Relaxed structures from a DFT study of these cases:
- MoCl5 adsorbed on a full inhibitor layer of (dimethylamino)trimethylsilane (bound by SiMe3(NMe2) + H* → SiC3H9* + C2H7N; 2.7 per nm²) on amorphous MoO3 with 4.1 OH per nm² (a model of molybdenum's native oxide)
- the reaction O-H* + MoCl5 → O-MoCl4* + HCl at a full inhibitor layer of (dimethylamino)trimethylsilane (bound by SiMe3(NMe2) + H* → SiC3H9* + C2H7N; 2.7 per nm²) on amorphous MoO3 with 4.1 OH per nm² (a model of molybdenum's native oxide)
- the reaction MoCl5 → MoCl4* + Cl* at a full inhibitor layer of (dimethylamino)trimethylsilane (bound by SiMe3(NMe2) + H* → SiC3H9* + C2H7N; 2.7 per nm²) on amorphous MoO3 with 4.1 OH per nm² (a model of molybdenum's native oxide)
- the reaction O-[C3H9Si]* + MoCl5 → O-MoCl4* + [C3H9Si]Cl at a full inhibitor layer of (dimethylamino)trimethylsilane (bound by SiMe3(NMe2) + H* → SiC3H9* + C2H7N; 2.7 per nm²) on amorphous MoO3 with 4.1 OH per nm² (a model of molybdenum's native oxide)
- MoCl5 adsorbed on a full inhibitor layer of (dimethylamino)trimethylsilane (bound by SiMe3(NMe2) + H* → SiC3H9* + C2H7N; 2.7 per nm²), less one molecule per cell, on amorphous MoO3 with 4.1 OH per nm² (a model of molybdenum's native oxide)
- the reaction O-H* + MoCl5 → O-MoCl4* + HCl at a full inhibitor layer of (dimethylamino)trimethylsilane (bound by SiMe3(NMe2) + H* → SiC3H9* + C2H7N; 2.7 per nm²), less one molecule per cell, on amorphous MoO3 with 4.1 OH per nm² (a model of molybdenum's native oxide)
- the reaction MoCl5 → MoCl4* + Cl* at a full inhibitor layer of (dimethylamino)trimethylsilane (bound by SiMe3(NMe2) + H* → SiC3H9* + C2H7N; 2.7 per nm²), less one molecule per cell, on amorphous MoO3 with 4.1 OH per nm² (a model of molybdenum's native oxide)
- the reaction O-[C3H9Si]* + MoCl5 → O-MoCl4* + [C3H9Si]Cl at a full inhibitor layer of (dimethylamino)trimethylsilane (bound by SiMe3(NMe2) + H* → SiC3H9* + C2H7N; 2.7 per nm²), less one molecule per cell, on amorphous MoO3 with 4.1 OH per nm² (a model of molybdenum's native oxide)

They can include metastable forms and reference structures, such as a clean host or a free molecule. Learned potentials proposed many of the starting structures, and made any amorphous part.

A slab (C9Cl5H30Mo25O75Si3, net moment 0.6 μB), relaxed in r2SCAN+rVV10 with the first 43 atoms held:
147
Lattice="13 0 0 -6.5 11.2583 0 0 0 30" pbc="T T F"
O -2.151 4.494 6
O -0.95 9.185 7.229
O 8.567 1.091 7.396
Mo -2.117 4.834 7.626
O -1.539 6.527 7.747
O 6.435 5.624 7.984
O 9.152 5.327 8.115
O -0.499 4.087 8.322
O 10.257 3.019 8.43
O 5.813 8.746 8.506
O 2.169 2.164 8.592
O 3.189 4.625 8.637
Mo -1.074 8.255 8.609
O 0.763 7.199 8.722
Mo 8.963 1.84 8.828
O 2.924 8.847 8.979
O 7.749 3.328 9.081
Mo 7.602 5.463 9.164
O -2.623 8.65 9.317
O 4.824 2.537 9.488
Mo 2.947 3.269 9.6
O 0.022 9.267 9.84
O 9.829 0.616 9.915
O -0.38 1.605 9.937
O 7.693 7.056 9.885
Mo 1.635 8.255 9.87
Mo -0.291 3.282 9.985
O -5.095 9.765 10.029
O 7.378 1.193 10.089
Mo 6.277 8.704 10.109
O -2.503 11.09 10.23
Mo 6.331 2.698 10.397
O 1.331 3.843 10.587
O 6.424 4.612 10.554
O -1.199 6.78 10.633
O 5.244 7.024 10.683
O 5.21 9.742 10.908
Mo -3.538 9.984 10.949
O 9.081 5.018 10.977
O -1.529 3.874 11.064
O 2.178 7.141 11.236
O 3.85 4.557 11.278
O 2.118 9.838 11.312
O 3.013 2.056 11.501
Mo 9.003 0.252 11.617
O 9.069 2.472 11.731
Mo 4.91 5.76 11.892
O 5.96 2.431 12.047
O -2.662 8.619 12.003
Mo 9.694 4.053 12.275
Mo -1.462 7.262 12.252
O 7.267 8.282 12.383
O -4.087 10.866 12.367
O 10.33 0.215 12.626
O 0.166 7.815 12.729
O 7.549 0.527 12.854
O -2.06 5.737 12.954
O 0.793 1.774 13.106
O 6.115 5.089 13.06
O 3.929 6.666 13.107
Mo 2.76 1.642 13.168
Mo 2.01 7.13 13.229
O 11.181 3.097 13.453
O 4.529 0.792 13.628
O 8.727 4.435 13.688
O 1.424 5.711 13.938
Mo 6.293 1.203 13.994
O 3.126 3.079 13.955
Mo 7.239 8.37 14.128
Mo -0.619 2.077 14.238
O 2.188 8.331 14.404
O -1.8 7.924 14.521
O 6.606 2.842 14.611
H -1.749 5.357 14.559
O 5.972 9.416 14.664
O 11.621 0.535 14.838
O 7.03 6.726 14.84
Mo 6.649 4.811 14.929
O -4.254 8.958 14.889
O 2.227 0.608 15.007
H -2.137 10.65 14.996
O 6.556 0.239 15.344
O -1.698 5.069 15.503
O 0.026 2.86 15.573
O 5.233 4.875 15.783
O -2.341 10.304 15.883
Mo -2.557 8.184 16.044
O 9.977 2.726 16.133
H 1.058 6.366 16.139
O 7.975 4.601 16.303
O -3.478 6.722 16.331
H 1.368 9.516 16.403
Mo 5.24 10.711 16.433
Mo 9.811 4.55 16.458
Mo -4.139 10.995 16.541
O 4.366 9.309 16.747
H 10.283 2.05 16.783
O -5.961 10.674 16.949
C 1.074 6.349 17.228
O -1.203 8.012 17.212
O 10.988 0.619 17.425
H 0.527 5.459 17.549
H 2.116 6.244 17.543
O -3.749 9.238 17.479
C 1.221 9.451 17.481
O 2.818 0.891 17.654
H 7.302 6.901 17.725
H 0.666 10.331 17.814
Si 0.347 7.894 17.942
H 6.2 8.265 17.943
H 2.205 9.464 17.953
O 10.226 4.64 18.072
C 6.999 7.695 18.412
H -0.431 3.096 18.501
H 0.878 1.936 18.74
Si -4.498 8.659 18.92
H -2.926 6.727 19.142
C 0.007 2.391 19.215
H 6.578 7.212 19.298
H -0.733 1.611 19.409
H -5.402 10.913 19.577
O 5.226 10.197 19.713
H 1.541 5.264 19.796
C -3.343 7.501 19.787
C 0.057 7.763 19.769
H -0.541 6.89 20.032
C -4.718 10.167 19.975
H 2.727 3.986 20.061
Cl 3.644 7.563 20.088
H -3.747 10.65 20.12
H -0.428 8.656 20.165
H 1.024 7.671 20.268
H -2.528 8.032 20.273
C 1.856 4.484 20.491
H -3.919 6.995 20.57
Si 0.479 3.272 20.78
Cl 2.262 10.32 20.83
H -1.494 4.742 20.852
Mo 4.409 9.542 20.996
H -5.082 9.88 20.964
H 2.164 4.965 21.421
C -1.012 4.062 21.561
H -1.746 3.304 21.842
Cl 1.217 1.853 22.117
Cl 5.92 8.221 22.129
H -0.749 4.628 22.456
Cl 4.722 11.08 22.656

A slab (C6Cl4H21Mo25O75Si2, net moment 0.6 μB), relaxed in r2SCAN+rVV10 with the first 43 atoms held:
133
Lattice="13 0 0 -6.5 11.2583 0 0 0 30" pbc="T T F"
O -2.151 4.494 6
O -0.95 9.185 7.229
O 8.567 1.091 7.396
Mo -2.117 4.834 7.626
O -1.539 6.527 7.747
O 6.435 5.624 7.984
O 9.152 5.327 8.115
O -0.499 4.087 8.322
O 10.257 3.019 8.43
O 5.813 8.746 8.506
O 2.169 2.164 8.592
O 3.189 4.625 8.637
Mo -1.074 8.255 8.609
O 0.763 7.199 8.722
Mo 8.963 1.84 8.828
O 2.924 8.847 8.979
O 7.749 3.328 9.081
Mo 7.602 5.463 9.164
O -2.623 8.65 9.317
O 4.824 2.537 9.488
Mo 2.947 3.269 9.6
O 0.022 9.267 9.84
O 9.829 0.616 9.915
O -0.38 1.605 9.937
O 7.693 7.056 9.885
Mo 1.635 8.255 9.87
Mo -0.291 3.282 9.985
O -5.095 9.765 10.029
O 7.378 1.193 10.089
Mo 6.277 8.704 10.109
O -2.503 11.09 10.23
Mo 6.331 2.698 10.397
O 1.331 3.843 10.587
O 6.424 4.612 10.554
O -1.199 6.78 10.633
O 5.244 7.024 10.683
O 5.21 9.742 10.908
Mo -3.538 9.984 10.949
O 9.081 5.018 10.977
O -1.529 3.874 11.064
O 2.178 7.141 11.236
O 3.85 4.557 11.278
O 2.118 9.838 11.312
O 3.014 2.056 11.503
Mo 9.004 0.251 11.616
O 9.074 2.471 11.727
Mo 4.911 5.759 11.891
O 5.962 2.43 12.047
O -2.652 8.627 12.007
Mo 9.692 4.053 12.274
Mo -1.463 7.263 12.252
O 7.306 8.288 12.366
O -4.087 10.868 12.365
O 10.333 0.215 12.624
O 0.165 7.802 12.735
O 7.553 0.531 12.855
O -2.073 5.744 12.959
O 0.792 1.779 13.105
O 6.114 5.082 13.056
O 3.928 6.658 13.11
Mo 2.764 1.642 13.171
Mo 2.002 7.088 13.229
O 11.179 3.106 13.459
O 4.532 0.791 13.634
O 8.718 4.425 13.683
O 1.41 5.642 13.874
Mo 6.296 1.2 13.999
O 3.132 3.079 13.955
Mo 7.253 8.374 14.11
Mo -0.616 2.086 14.237
O -1.795 7.941 14.543
O 2.151 8.246 14.45
O 6.601 2.841 14.618
H -1.77 5.36 14.561
O 5.956 9.397 14.61
O 11.605 0.549 14.839
O 7.055 6.722 14.812
Mo 6.657 4.812 14.922
O -4.262 8.982 14.908
O 2.224 0.612 15.002
H -2.125 10.659 15.026
O 6.566 0.232 15.345
O -1.708 5.072 15.505
O 0.027 2.867 15.571
O 5.243 4.895 15.776
O -2.338 10.315 15.911
H 0.771 6.268 16.041
Mo -2.553 8.191 16.067
O 9.989 2.727 16.19
O 7.978 4.602 16.302
O -3.482 6.731 16.33
Mo 5.232 10.704 16.407
Mo 9.811 4.56 16.477
H 1.409 9.508 16.519
Mo -4.159 10.976 16.526
O 4.29 9.338 16.675
H 10.322 2.081 16.851
O -5.967 10.56 16.883
C 1.036 6.294 17.098
H 2.126 6.287 17.164
O -1.211 7.994 17.244
H 7.274 7.079 17.364
O 11.103 0.606 17.487
O -3.747 9.245 17.501
H 0.658 5.376 17.553
C 1.224 9.383 17.586
O 2.715 0.869 17.672
Si 0.352 7.794 17.936
H 0.64 10.235 17.941
O 10.217 4.685 18.089
H 6.09 8.183 18.078
H 2.19 9.388 18.095
C 6.999 7.615 18.275
Si -4.575 8.637 18.883
H 6.754 6.86 19.026
H -2.978 6.759 19.228
Cl 3.785 6.798 19.502
H -5.785 10.755 19.475
C 0.11 7.523 19.756
C -3.374 7.586 19.818
C -5.038 10.102 19.925
H -0.577 6.702 19.962
Cl 4.273 9.844 20.092
H 1.077 7.252 20.187
H -2.538 8.176 20.194
H -4.155 10.703 20.157
H -0.246 8.418 20.269
H -3.893 7.157 20.679
H -5.445 9.738 20.872
Mo 4.386 7.954 21.404
O 6.003 7.628 21.546
Cl 3.306 6.307 22.573
Cl 3.945 9.338 23.177
